DFT results

Ti2VSi3 (#38), neutral silicon vacancy (site 2 of 3), 36-atom cell, from the pure elements
functional: BEEF-vdW
remark: doubtful: it includes the strain energy of another functional's geometry
formation energy: 1.95 eV

Hg3Zn2Se5 (#8), neutral mercury-on-selenium antisite defect (site 4 of 5), 30-atom cell, from the pure elements
functional: DFT (r2SCAN)
formation energy: 1.65 eV

GaAlO3 (Cm), neutral O vacancy (site 1 of 9), 30-atom cell, from the pure elements
functional: DFT (r2SCAN)
formation energy: 5.22 eV

Ga8P2As3Sb3 (Pm), neutral Ga-on-P antisite (site 1 of 2), 32-atom cell, from the pure elements
functional: PET-OMAD-S (machine-learned potential)
formation energy: 1.58 eV

orthorhombic thallium bromide, neutral thallium vacancy, 24-atom cell, Br-rich
functional: SCAN
remark: doubtful: it includes the strain energy of another functional's geometry
formation energy: 0.22 eV

PbBrI (#166), neutral bromine self-interstitial, 24-atom cell, from the pure elements
functional: r2SCAN+D3(BJ)
formation energy: 0.62 eV

Nb5W (#65), neutral niobium vacancy (next to 4 Nb and 4 W), 24-atom cell, W-rich
functional: r2SCAN+SOC
formation energy: 3.77 eV

La5Ga2Sn (#140), neutral gallium-on-lanthanum antisite defect (6-fold site), 32-atom cell, from the pure elements
functional: DFT (PBEsol)
formation energy: 0.00 eV

W2Mo2S5Te3 (#156), neutral interstitial oxygen, 48-atom cell, from the pure elements
functional: r2SCAN+rVV10
remark: doubtful: the cells may differ in a second way, such as a distortion that only some of them made, so their differences needn't come from the stated change
formation energy: -1.20 eV

Ga6N5Sb (Pm), neutral Cu interstitial, 24-atom cell, from the pure elements
functional: DFT (r2SCAN)
formation energy: 2.68 eV

W4C3 (I4/mmm), neutral W vacancy (4-fold site), 35-atom cell, C-rich
functional: BLYP
remark: doubtful: it includes the strain energy of another functional's geometry
formation energy: 0.39 eV

Rb3KAg2P2 (#6), neutral potassium-on-rubidium antisite defect (site 1 of 3), 32-atom cell, from the pure elements
functional: DFT-LDA
remark: doubtful: it includes the strain energy of another functional's geometry
formation energy: 0.01 eV